Computed values

the reaction (CH3)2NNH2* → CH3N(CH2)NH2* + H* on Ru(0001) precovered with 3.1 Me-amd per nm², 1.59 nm² cell, Me-amd: N,N'-dimethylacetamidinate; harmonic transition-state theory on rev-vdW-DF2 (remark: this method missed its lab check on clean surfaces' barriers; any barrier to entering the layer is left out; may be too fast, as any rise to the separated fragments isn't counted); log10(s$_{r}$) at 300 °C, with s$_{r}$ the reactive sticking coefficient without blocking by the layer -6.2
reaction Ni(CH2CHCH2)(Cp)* → Ni(CH2CHCH2)* + (Cp)* on Ni/Si-terminated NiSi(111) precovered with 2.6 H per nm², 1.16 nm² cell; harmonic transition-state theory on rev-vdW-DF2 (remark: this method missed its lab check on clean surfaces' barriers; the barrier may be too high, as the path starts above the reactants' lowest state; the layer rearranges into a higher form than its reference, and a lower one may exist; DFT didn't follow the whole path; may be too fast, as any rise to the separated fragments isn't counted); log10(s$_{r}$) at 300 °C, with s$_{r}$ the reactive sticking coefficient without blocking by the layer -0.2